Calculated properties

| formula | symmetry | functional | remark | formation energy from the elements [eV atom⁻¹] | observed |
|---|---|---|---|---|---|
| Ti₄VN₄ | I4/m | r²SCAN | - | -1.72 | - |
| HfNi7 | P-6m2 | PET-OMat-S (machine-learned potential) | - | -0.19 | - |
| AlPd₃ | Pm3̄m | RPA@PBEsol | doubtful: it includes the strain energy of another functional's geometry | -0.64 | - |
| Sr₈Te₃SeH₈ | C2/m | r²SCAN | doubtful: it includes the strain energy of another functional's geometry | -1.21 | - |
| Y₃ScIn₄O₁₂ | Pm | r²SCAN | - | -2.79 | - |
| VNi2Si3 | Ibam | SevenNet-l3i5 (machine-learned potential) | - | -0.29 | - |
| Y₂TaP₃O | Immm | LDA | doubtful: it includes the strain energy of another functional's geometry | -1.47 | - |
| Sb₂Sc₂Se₃Te₃ | R3m | rev-vdW-DF2 | - | -0.85 | - |
| TaWMo₂Si₂Ge₆ | Imm2 | MACE-MPA-0 (machine-learned potential) | - | -0.17 | - |
| MnGaSi | Pnma | r²SCAN | - | -0.07 | - |
| TiCrSb | Pnma | PET-OMat-S (machine-learned potential) | - | -0.11 | - |
| TiPt2Se4Te2 | Cm | r²SCAN+D3(BJ) | - | -0.64 | - |
| Ni₄Zn₃ | I4/mmm | HSE06 | doubtful: it includes the strain energy of another functional's geometry | -0.03 | - |
| AsS | Fm3̄m | HSE06+D3(BJ) | doubtful: it includes the strain energy of another functional's geometry | 0.27 | AsS (β, realgar): formation enthalpy = -31 kJ/mol (298.15 K) |
| TaFeAs | P-62m | MS1 | doubtful: it relaxed to a cell whose proportions differ from the given one's by over 8% | -0.32 | - |
| Zr₃Cr₂Cu | Cmmm | PET-OMat-S (machine-learned potential) | - | 0.10 | - |
| K₃MoTe₄ | I4̄3m | vdW-DF-cx | doubtful: it includes the strain energy of another functional's geometry | -0.61 | - |
| Au₂InAlSSe₃ | P1 | PET-OMAD-S (machine-learned potential) | - | -0.41 | - |
| Fe2PtCo3Ir2 | Pmmm | MACE-MPA-0 (machine-learned potential) | - | -0.01 | - |
| Sr₂Y₂O₄IBr | P4mm | LAK | doubtful: it includes the strain energy of another functional's geometry | -3.13 | - |
| RuNiPtAl | F4̄3m | r²SCAN | - | -0.19 | - |
| ZnHfN₂ | P3m1 | HSE06 | - | -1.06 | - |
| PdNi₆Ge₄ | P3m1 | GGA-PBEsol | - | -0.27 | - |
| LaGaH₆ | R3̄m | HSE06 | - | -0.15 | - |